DFT results

## monoclinic beryllium indium bromide (BeIn2Br4) (P2_1/m, No. 11)
r2SCAN+rVV10 results
nearest-neighbour Be–Br distance: 2.18 Å
nearest-neighbour In–Br distance: 3.13 Å

## tetragonal Na4OAt2 (I4/mmm, No. 139)
r2SCAN+rVV10 results
nearest-neighbour Na–O distance: 2.25 Å
nearest-neighbour Na–At distance: 3.32 Å

## triclinic C10H12N4OS (P-1, No. 2)
r2SCAN+rVV10 results
nearest-neighbour H–N distance: 1.02 Å
nearest-neighbour C–H distance: 1.08 Å
nearest-neighbour C–N distance: 1.30 Å
nearest-neighbour C–O distance: 1.36 Å
NN C–C separation: 1.38 Å
nearest-neighbour C–S distance: 1.68 Å

## H3TeSBr3 (P1)
r2SCAN+rVV10 results
nearest-neighbour H–S distance: 1.36 Å
nearest-neighbour H–Br distance: 2.07 Å
nearest-neighbour H–Te distance: 2.34 Å
nearest-neighbour Te–Br distance: 2.57 Å